formula	symmetry	theory	result
hexagonal KNaTe	P6$_{3}$/mmc	r2SCAN+rVV10	lowest optical vibration -50 cm⁻¹; highest vibration at Γ, with the longitudinal shift 210 cm⁻¹
elpasolite Cs$_{2}$KAlF$_{6}$	-	r²SCAN	electronic permittivity 2.18; lowest optical vibration at Γ 73 cm⁻¹; highest vibration at Γ, with the longitudinal shift 615 cm⁻¹
orthorhombic sodium metasilicate	Cmc2$_{1}$	HSE06	calculated band gap 5.7 eV
Rb2SiF6	P-3m1	PBEsol	volume 15 Å³ per atom